Ba$_{2}$LaNbO$_{6}$ in #12, F$_{O}$, site 4i at 0.27 0 0.2, in the growth that favours it most by r²SCAN with HSE06 band edges (remark: further charges may be stable) -> formation energy for E$_{F}$ in the middle of the band gap -1.03 eV
TiS$_{3}$ in #11 by r²SCAN+rVV10 and r²SCAN -> hole effective mass including the polaron correction 0.83 m₀
Ba$_{12}$SrAg$_{5}$ in #71 by DFT (r2SCAN) -> zz component of the Sr electric-field-gradient tensor in its principal axis system 2.12 ×10²¹ V/m², EFG asymmetry parameter η at the Sr site 0.20, absolute value of the nuclear quadrupole coupling constant of strontium 15.6 MHz, highest zero-field quadrupole resonance frequency of the Sr nuclei 2.60 MHz
YScMn$_{2}$Ge$_{2}$C in #8 by r²SCAN+SOC -> magnetocrystalline anisotropy coefficient 0.092 MJ/m³, magnetic anisotropy energy (MAE) 0.033 meV per magnetic atom
BiTeCl on PtO2 by r²SCAN+rVV10 -> potential step due to the interface dipole -0.067 eV
Ni$_{3}$Cr$_{2}$V(PO$_{4}$)$_{6}$ in #146 by hybrid DFT (HSE06) -> calculated energy gap 0.6 eV
Zr$_{2}$PtAu in #11, 197Au Mössbauer resonance by DFT (r2SCAN) -> quadrupolar splitting for Au 3.00 mm/s, zz component of the Au electric-field-gradient tensor in its principal axis system 27.7 ×10²¹ V/m², EFG asymmetry parameter η at the Au site 0.36
marcasite-type RuTe2 in Pnnm, F on Te's site by DD-RSH-CAM -> transition level ε(0/−1) measured from the VBM 0.23 eV, transition level ε(0/−1) measured down from the CBM 0.72 eV
InW$_{2}$O$_{2}$F$_{6}$ in #8 by r²SCAN+U -> density of states at the Fermi energy 0.06 per eV per atom, unrenormalised electronic heat capacity coefficient 1.6 mJ/(mol K²), Fermi-level density of states g(E$_{F}$) in the presence of SOC 0.07 per eV per atom
CrGeOS in #1 by DFT (r2SCAN) -> hole effective mass m$_{h}$* at 15° to the [10$\bar{1}$] axis 0.71 m₀, hole effective mass m$_{h}$* at 23° to the [1$\bar{1}$0] axis 1.7 m₀, hole effective mass m$_{h}$* at 18° to the [111] axis 8.9 m₀
Ti$_{4}$GeSe$_{8}$ in #166 by DFT (r2SCAN) -> magnetic Curie temperature 101 K
D023 HfAl$_{3}$ in #139, p-type conduction by r²SCAN+SOC (remark: The undoped crystal's own electrons and holes change the coefficient by 10 μV/K or more up to 10²¹ per cm³ at 300 K, up to 10²¹ at 600 K and up to 10²¹ at 900 K, and the second set's often at heavier doping and lower temperature too. Those values, of which some even have their sign reversed, hang on the overlap, and on giving electrons and holes the same relaxation time) -> absolute Seebeck coefficient S(T = 900 K) at doping level N = 1e+18 cm⁻³ -3 uV/K, absolute Seebeck coefficient S(T = 900 K) at doping level N = 1e+19 cm⁻³ -3 uV/K, absolute Seebeck coefficient S(T = 900 K) at doping level N = 1e+20 cm⁻³ -3 uV/K
ZnBeTe$_{2}$ in #8 by r²SCAN+rVV10 and r²SCAN -> hole effective mass including the polaron correction 0.51 m₀
NaAgCuF$_{5}$ in #15 by r²SCAN shifted to the HSE06 gap -> direct optical absorption coefficient α at λ = 589 nm 14 per μm
CrWF$_{6}$ in #148 by r²SCAN+SOC -> magnetocrystalline anisotropy coefficient -4.64 MJ/m³, magnetic anisotropy energy (MAE) -1.5 meV per magnetic atom
Tb2Ti2O5S2 in I4/mmm, Mg on Tb's site by r²SCAN with HSE06 band edges (remark: further charges may be stable; 4f levels left out) -> transition level ε(0/−1) measured from the VBM 0.18 eV